DFT results

With HSE06+D3(BJ), we obtain for Sb2Se2Te (R-3m) (-1% uniaxial strain along [11-20]) a theoretical smallest valence-to-conduction band gap at the same k-point of 0.532 eV, a strain energy of 0.622 meV/atom and a σ (uniaxial, tension positive) of -0.714 GPa.
Calculations on Cu4Sn (I4/m, tetragonal) with PET-MAD-S 1.6 (machine-learned potential) yield a lowest zone-centre optic mode frequency (negative when imaginary) of 101.2 cm-1.